Calculated properties

Pt3GaO8 [R-3m] by r2SCAN+rVV10+SOC -> electronic DOS in a window of about ±0.4 eV centered on the Fermi energy 0.553 states/eV per atom
Ca2Ni4PAs3 [C222] by vdW-DF2 -> electronic DOS in a window of about ±0.4 eV centered on the Fermi energy 0.657 states/eV per atom
orthorhombic Sc3Ge4 [#63], neutral Ge-on-Sc antisite defect (8-fold site), in the scandium-rich limit, using a cell of 42 atoms by r²SCAN -> defect formation enthalpy ΔHf 5.16 eV
trigonal AuCu5Sn4Bi2 [#156], Sb at the Bi position (next to 6 Cu), 1 out of 6 by MACE-MPA-0 (machine-learned potential) -> substitutional energy -0.28 eV
tetragonal LuAgTe2 [#113], (100) face, slab thickness = 13.7 Å by r²SCAN -> ionization potential 5.64 eV
monoclinic Pb5Sn3SSe7 [#6] by r²SCAN -> a 7.565 Å, unit-cell edge length b 4.297 Å, lattice parameter c 14.33 Å
Cs2AgPbCl6 [I4/m] by PBEsol -> a 7.505 Å, lattice parameter c 10.57 Å
Cd3ZnSe2Te2 [Pm] by GW (G0W0@HSE06) -> computed widest DOS gap near the Fermi level EF 1.525 eV, computed E_LUMO − E_HOMO 1.525 eV
trigonal TaSiGe [#151] by PBEsol -> V/N 15.0 Å³/atom
SrCaNi4Sn2 [P-6m2], Sb substituting for Sn, 1 in 8 by BEEF-vdW -> electronic DOS in a window of about ±0.4 eV centered on the Fermi energy 0.646 states/eV per atom
tetragonal ordered Zr0.5Ti0.5O2 [#113], (100) face, slab thickness = 9.4 Å by HSE06 (remark: doubtful: it includes the strain energy of another functional's geometry) -> γ_surf 0.91 J/m²
tetragonal RhCo2Ni9 [#123], neutral Co-on-Rh antisite defect, 48-atom host supercell by r²SCAN -> average nearest-neighbor outward relaxation at the defect site -0.036 Å, maximum host-atom displacement 0.042 Å
monoclinic VPtSe3Te [#6] by r2SCAN+D3(BJ) -> average interlayer spacing 5.993 Å
monoclinic Sr2IrIn2 [#12] by PBEsol -> formation energy -0.37 eV/atom
orthorhombic BeCd2HgTe4 [#25], neutral Hg-on-Te antisite defect (next to 2 Cd and 2 Hg), 32-atom host supercell by DD-RSH-CAM -> computed widest DOS gap near the Fermi level EF 1.171 eV, computed E_LUMO − E_HOMO 1.171 eV
tetragonal Rh2WO6 [#136], (001) face, slab thickness = 13.5 Å by r²SCAN -> ionization potential 4.28 eV
trigonal ordered Ga0.75Al0.25Se0.625S0.375 [#156], neutral Se-site vacancy (site 4 of 5), 48-atom host supercell by r2SCAN+D3(BJ) -> average nearest-neighbor outward relaxation at the defect site -0.354 Å, maximum host-atom displacement 0.360 Å
monoclinic BaScTe3 [#12] by PBEsol -> minimum atomic pair distance r_min 2.768 Å
Be2Cu4SiGeSe8 [Imm2] by PET-OMAD-S (machine-learned potential) -> formation energy -0.35 eV/atom
orthorhombic SbAsS3 [#62] by TASK -> computed widest DOS gap near the Fermi level EF 1.964 eV, computed E_LUMO − E_HOMO 1.964 eV [lab value: SbAsS3 (amorphous): optical gap 1.93 eV (film, 298 K, indirect allowed Tauc fit, as-prepared, optical transmission)]
U2Ni2Sn [P4/mbm], (100) surface, 6.7 Å film by LDA (remark: doubtful: it includes the strain energy of another functional's geometry) -> γ_surf 1.93 J/m²
CsCaInBr6 [P312], (11-20) surface, 3.6 Å film by r2SCAN+D4 -> ionization potential 6.66 eV
rhombohedral Zn2PbMnO6 [#146] by HLE16 -> highest spin magnetic moment among all atomic sites 3.466 μB
tetragonal Ca2CuN2 [#139], Ag at the Cu position, 1 out of 9 by HISS -> electronic DOS in a window of about ±0.4 eV centered on the Fermi energy 0.331 states/eV per atom